compound, space group, system, theory, remark, result
beta-gallium oxide, -, "O interstitial complexed with Ga-site Hf, charge 0, spin 1/2, on the Ga site with 6 O at a mean 2.00 Å, about C1 symmetry, nucleus: O with 2 Ga at 1.86 to 1.92 Å, 1 Hf at 2.05 Å and 1 O at 2.05 Å, 2.05 Å from the atom with the most spin", HSE, this charge is never the stable one, net p spin on the atom (in its PAW sphere) 0.232 electrons
interstitial H in amorphous Ga-Zn oxide (Ga:Zn = 1:1), -, 162-atom sample no. 4, HISS + transition-state theory with r²SCAN prefactors, "a learned potential made the glass; the activation energy is too high, to judge by measurements", "log10 of the defect's diffusivity in cm²/s (charge +1, at 100 °C) -19.3; log10 of the defect's diffusivity in cm²/s (charge +1, at 200 °C) -15.6; log10 of the defect's diffusivity in cm²/s (charge +1, at 300 °C) -13.1; log10 of the defect's diffusivity in cm²/s (charge +1, at 400 °C) -11.4"
BN, F-43m, "Ni on B's site, charge -1, spin 1, about Cs symmetry, nucleus: B with 4 N at 1.51 to 1.59 Å, 2.58 Å from the atom with the most spin, mean of 2 alike", HSE, -, quadrupole coupling eQVzz/h of ¹¹B -0.58 MHz; field-gradient asymmetry η 0.44; net spin on the atom (in its Voronoi cell) 0.004 electrons; net s spin on the atom (in its PAW sphere) -0.001 electrons; net p spin on the atom (in its PAW sphere) -0.003 electrons
MoP(PF3)4 adsorbed on the Mo/N-terminated (001) surface of β-Mo2N, -, -, optB88-vdW//rev-vdW-DF2, "the same calculation in rev-vdW-DF2 missed its lab check; a pose with a barely broken bond is lower; some starts fell apart, so it may be short-lived", "formation energy (against Mo(s), HF(g), PH3(g) and H2(g)) -12.13 eV"
InGaZnO4 (amorphous), -, "O atom (bonded to 1 In, 1 Ga and 2 Zn; to 1 In, 1 Ga and 1 Zn without the defect; 3.24 Å from the defect) at an O vacancy with one H 2.1 Å away (charge -1; as H on metal; the missing O was bonded to 1 Ga and 2 Zn; the metals nearest to the vacant site are Zn at 1.4 Å, Ga at 1.6 Å, Zn at 2.8 Å, Zn at 3.4 Å and Zn at 3.6 Å)", LAK on r²SCAN geometries, "such values missed their lab check; a learned potential made the glass; metals trap two of the electrons, and in HSE06 such forms are almost never as stable as charge +1", quadrupole coupling C_Q of ¹⁷O -2.36 MHz
amorphous ternary oxide containing gallium and zinc in a mole ratio of 5 to 1, -, "O atom (bonded to 3 Ga; 3.00 Å from the defect) at an O vacancy with one H 2.4 Å away (charge -1; as H on metal; the missing O was bonded to 2 Ga and 1 Zn; the metals nearest to the vacant site are Ga at 1.5 Å, Zn at 1.7 Å, Ga at 2.1 Å, Ga at 2.6 Å and Ga at 2.9 Å)", r²SCAN, "not checked against measurements; a learned potential made the glass; metals trap two of the electrons; without the cell's charged background, about 0.2 eV higher per unit of positive charge; with the core hole its sign may differ", initial-state O 1s binding-energy shift (relative to its element's mean in the defect-free film) -0.02 eV; initial-state O 1s binding-energy shift (relative to the same atom without the defect) 0.09 eV
4H-SiC, P63mc, "As on Si's site next to F on C's site, 4H polytype, charge +1, spin 1/2, on the hexagonal site of Si and the quasi-cubic site of C, about C1 symmetry", r²SCAN on HSE06 geometries, -, net spin on all the As atoms 0.06 electrons; net spin on all the C atoms 0.23 electrons; net spin on all the F atoms 0.07 electrons; net spin on all the Si atoms 0.63 electrons
gaseous ZnH(CF3), -, name: hydrido(trifluoromethyl)zinc, G0W0@ωB97X-D3(BJ)//ωB97X-D3(BJ), -, "binding energy of occupied level 1 (counted from the highest, with levels of like energy grouped) 11.2 eV"
gas-phase dissociative ionization e⁻ + GaMe(OSiMe3) → GaMe + OSiMe3⁺ (rearranged) + 2 e⁻, -, -, CCSD(T)//ωB97X-D3(BJ), not checked against measurements, thermochemical threshold energy at 0 K 9.18 eV
zeta-niobium pentoxide, -, Nb-site Rh, DD-RSH-CAM, -, "distance from the Rh atom to its nearest neighbour, O (charge -1) 1.90 Å; displacement of the Rh atom from the lattice site (charge -1) 0.23 Å; distance from the Rh atom to its nearest neighbour, O (charge -2) 1.96 Å; displacement of the Rh atom from the lattice site (charge -2) 0.24 Å"
gas-phase dissociative ionization e⁻ + TiCl2(NMe2) → TiCl2 + NMe2⁺ (rearranged) + 2 e⁻, -, -, ωB97M-V//ωB97X-D3(BJ), "not checked against measurements; unsure, as CCSD(T) disagrees", thermochemical threshold energy at 0 K 9.10 eV
decomposition of adsorbed CH3C(C)(O)O to adsorbed CH3C(O)O and adsorbed atomic carbon on the Ir(100) surface, -, -, harmonic transition-state theory on optB88-vdW//rev-vdW-DF2, the same calculation in rev-vdW-DF2 missed its lab check on barriers, "log10 of the forward rate constant in s⁻¹ (200 °C) 9.7; log10 of the forward rate constant in s⁻¹ (300 °C) 10.4; log10 of the forward rate constant in s⁻¹ (400 °C) 10.8; log10 of the backward rate constant in s⁻¹ (300 °C, per site at unit coverages) -3.9"
"slab model of the orthorhombic Pca21 ZrO2 (011) surface (free-standing, 8 cation layers)", -, "polar axis c, with 2 × (F⁻ added on the positive face and O replaced by F on the negative face) per 38 Å² cell", one-shot HSE06 on r²SCAN+rVV10 orbitals and geometries, not checked against measurements; includes the effect of the field from its faces' net charge; the bare film is only metastable; it may have no barrier to the lower form; only metastable, "energy change from the bare film (per pair of charges put on the faces, taking up HF and giving off H2O, negative if favorable) -2.283 eV"
reaction dmap* → CH3N(CH3)CH2C(CH3)O* + H* on Al/Ni-terminated NiAl(110) precovered with 2.4 dmap per nm², -, "1.64 nm² cell, dmap: 1-dimethylamino-2-propoxide", harmonic transition-state theory on RPBE//rev-vdW-DF2, "the layer rearranges into a higher form than its reference, and a lower one may exist; the layer has a lower arrangement that the search missed", log10 of the forward rate constant in s⁻¹ (200 °C) -0.8; log10 of the forward rate constant in s⁻¹ (300 °C) 1.4; log10 of the forward rate constant in s⁻¹ (400 °C) 2.9
H in place of one Cu atom 1.2 Å below the Cu(110) surface, -, "H sits at the side of the vacancy, whose formation is included", rev-vdW-DF2, "this method missed its lab check on pure metals; metastable, as a structure with a displaced host atom lies lower", "substitution energy (H taken from gaseous ½ H2, Cu returned to solid Cu) 0.84 eV; segregation energy (from the like site 3.7 Å deep, negative if this site is favored) -0.48 eV"
"(11-20)-oriented AlN surface, otherwise free of adsorbates", -, "reaction NH3(g) + C2H5* → NH2* + C2H6(g) (exchange with a surface group; the molecule's H atom bonds to the surface group's C atom, and the rest of the molecule stays on the surface) at a surface Al atom, a neighbouring N bears H, 1.07 nm² cell", HSE06-D3(BJ)//r²SCAN+rVV10, "its k-points omit Γ, so the gap may be too wide", "lowest unoccupied level of the slab (after the step, with any gaseous product gone, relative to vacuum) -1.81 eV"
near-interface Mo_Al in an a-Al2O3/a-InGaZnO4 stack, -, "0.6 Å into the amorphous Al2O3 from interface 2, at a site bonded to 4 O", HISS, one site in one model; shallow levels aren't counted; includes a wider rearrangement of the stack, stable charge with the Fermi level at the VBM of amorphous InGaZnO4 3 e; stable charge with the Fermi level at the CBM of amorphous InGaZnO4 1 e
Si vacancy near the interface of SiO2 on the polar faces of 4H-SiC (model 3), -, "3.2 Å into the 4H-SiC from interface 1, the Si face, (0001), of 4H-SiC against SiO2, at a site bonded to 4 C", HISS, one site in one model; the defect moves or rebonds away from this site; a broken-symmetry spin state; the same calculation in HSE06 missed its lab check, transition level above valence band of 4H-SiC (+1/0) 2.11 eV; transition level above valence band of 4H-SiC (0/-1) 1.80 eV
elementary step CH3CH(CH3)O* → CH3CHCH3* + O* at the Si/Ti-terminated (0001) surface of Ti5Si3, -, -, harmonic transition-state theory on r²SCAN+rVV10//rev-vdW-DF2, "the same calculation in rev-vdW-DF2 missed its lab check on barriers; run without spin, with rev-vdW-DF2's change with spin added; the program warned about an electronic state", log10 of the forward rate constant in s⁻¹ (200 °C) 6.0; log10 of the forward rate constant in s⁻¹ (300 °C) 7.4; log10 of the forward rate constant in s⁻¹ (400 °C) 8.4
amorphous In-Ga-Zn oxide (In:Ga:Zn = 1:1:2), -, "Zn atom (bonded to 4 O; 3.57 Å from the defect) at an O vacancy holding one H (charge -1; as H on metal; the missing O was bonded to 1 In, 1 Ga and 2 Zn; nearest metals In at 2.0 Å, Zn at 2.0 Å, Zn at 2.1 Å, Ga at 2.2 Å and Zn at 3.4 Å)", r²SCAN, "not checked against measurements; a learned potential made the glass; metals trap two of the electrons, and in HSE06 such forms are almost never as stable as charge +1; without the cell's charged background, about 0.2 eV higher per unit of positive charge; with the core hole its sign may differ", initial-state Zn 1s binding-energy shift (relative to its element's mean in the defect-free film) -0.14 eV; initial-state Zn 1s binding-energy shift (relative to the same atom without the defect) 0.07 eV
amorphous ternary oxide containing indium and gallium in a mole ratio of 3 to 1, -, "In atom (neighbours O at 2.07, 2.09, 2.27 and 2.31 Å; H at 1.80 Å; nearest metal In at 3.09 Å; 1.8 Å from the defect) at interstitial H (charge -1; as H on metal; nearest metals In at 1.8 Å, In at 2.0 Å, Ga at 2.9 Å, In at 3.1 Å and In at 3.3 Å)", HSE06 ΔSCF on r²SCAN geometries, "not checked against measurements; a learned potential made the glass; usually not the lowest form at this charge; without the cell's charged background, about 0.2 eV higher per unit of positive charge", core-level In 3d binding-energy shift (relative to its element's mean in the defect-free film) 0.23 eV
bixbyite indium oxide, Ia-3, "In-site Mg complexed with In-site Ge, charge 0, on the In site with 6 O at 2.18 Å and the In site with 6 O at 2.13 to 2.23 Å, atom: Ge with 6 O at 1.91 to 2.00 Å, part of the defect", HSE06 ΔSCF on r²SCAN geometries, such values missed their lab check, core-level Ge 2p binding-energy shift (relative to Ge on In's site at charge +1) -0.47 eV
(001)-oriented monoclinic HfO2 after surface hydroxylation (7.6 × 10¹⁴ OH/cm² in bridging sites), -, "Cl atom (in Cl4Ta; bonded to Ta; accepting an H bond from O) of the adsorbed product of the step O-H* + TaCl5 → O-TaCl4* + HCl, coverage 0.95 per nm²", r²SCAN ΔSCF on r²SCAN+rVV10 geometries, not checked against measurements; the product may have lower forms, "core-level Cl 2p3/2 binding-energy shift (relative to Cl bonded to Ta in gaseous TaCl5, a mean over 5 such atoms) -2.76 eV; initial-state part of the Cl 2p3/2 shift (relative to Cl bonded to Ta in gaseous TaCl5, a mean over 5 such atoms) -1.81 eV; final-state (screening) part of the Cl 2p3/2 shift (relative to Cl bonded to Ta in gaseous TaCl5, a mean over 5 such atoms) -0.95 eV"
H/Ge(111), -, "reaction GaCH3(g) + H* → GaH(CH3)* (insertion in a surface bond) at a surface Ge atom, 1.25 nm² cell", rev-vdW-DF2//r²SCAN+rVV10, not checked against measurements, adsorption energy before reaction (negative if bound) -0.24 eV; reaction energy (from the separated reactants to the product) -1.23 eV
nonpolar orthorhombic Pbcn polymorph of HfO2 at an Sn cation fraction of 6.25%, -, "clamped to the polar phase's (001) plane at -2% biaxial strain, in its own lowest orientation, one quasi-random Hf30Sn2O64 cell", HSE06 on r²SCAN+rVV10 geometries, not checked against measurements, highest filled level relative to the polar Pca21 film's (aligned at the anions) -0.43 eV; lowest empty level relative to the polar Pca21 film's (aligned at the anions) 0.02 eV
HCHO* dissociation to CH2* + O* on C2H5/Ru(0001) with 5.9 C2H5 species/nm², -, 1.02 nm² cell, RPBE//rev-vdW-DF2, "not checked against measurements; the layer rearranges into a higher form than its reference, and a lower one may exist", reaction energy (each species adsorbed separately) -0.99 eV
"R3c-LiNbO3, 180° wall on (11-20)", -, the Y wall, GGA-PBEsol, not checked against measurements, wall energy 143.7 mJ/m²; barrier for the whole wall to move one step 34.2 mJ/m²; change in polarization across the wall 160.0 μC/cm²
Ru_2 on clean GaAs(110), -, "lowest form found, including any reaction with the surface", HSE06+D3(BJ)//r²SCAN+rVV10, "the same calculation in r2SCAN+rVV10 missed its lab check; an atom lies within the surface; it reacts with the surface, and a lower structure may well be missing", binding energy per atom against isolated adatoms (positive if bound) 0.74 eV
carbon interstitial (C_i) in the vicinity of the Al2O3–4H-SiC(0001) interface, -, "3.1 Å into the amorphous Al2O3 from interface 1, the Si face, (0001), of 4H-SiC against Al2O3, bonded to 1 Al + 2 O at charge +2, bonded to 4 Al at charge -4", r²SCAN, one site in one model; shallow levels aren't counted; includes a wider rearrangement of the stack; the defect moves or rebonds away from this site; its depth differs with its charge, stable charge with the Fermi level at the VBM of 4H-SiC 2 e; stable charge with the Fermi level at the CBM of 4H-SiC -4 e
β-Si3N4(0001) with 6.0 NH2 and 6.0 NH per nm², -, "band of the Si-N stretch of NH2 bonded to Si (mixed with the motion of the slab's own bonds; 7 modes per cell) at the reacting site before the step N-H* + HfI4 → N-HfI3* + HI, 1.5 nm² cell", GGA-PBEsol, -, mean length of the stretching bonds 1.732 Å
OsAl, Pm-3m, "free-standing 0.83 nm diameter [100] nanowire, 12 atoms per repeat, as Al6Os6", r²SCAN, "not checked against measurements; magnetic here, unlike the bulk, perhaps spuriously", excess energy over the bulk crystal (0 K) 1.189 eV/atom; excess energy per nominal surface area (0 K) 2.93 J/m²
aqueous reaction of H3PO4 with B(OH)2-OSi(OH)3 (a model cluster for borosilicate glass) that breaks the B–O bond, -, "no further explicit waters, etchant at 1 mol/L, associative path", ωB97M-V/C-PCM//B3LYP-D4, this method missed its lab check; the change with temperature is unreliable, "log10 of the Eyring rate per bond in s⁻¹ (80 °C, 1 mol/L of etchant) 3.9; log10 of the Eyring rate per bond in s⁻¹ (160 °C, 1 mol/L of etchant) 3.9"